Computed values

Task: estimate the r2SCAN+rVV10 result for one N2 molecule in Hf2Si2O5N2 glass (remark: not checked against measurements; a learned potential made the glass).
Answer: energy of solution at the energetically preferred site (w.r.t. the free gas, negative means bound, median of 5 model cells) 0.04 eV and incorporation energy with zero-point correction at the most stable site (from the free gas, negative if exothermic, median over 5 cells) 0.10 eV

Task: estimate the rev-vdW-DF2 on r2SCAN+rVV10 geometries result for one NH3 molecule in borosilicate glass (Si30B8O72 model, Si:B = 15:4) (remark: not checked against measurements; the glass is a bond-switching model).
Answer: energy of solution at the energetically preferred site (w.r.t. the free gas, negative means bound, median of 5 model cells) -1.02 eV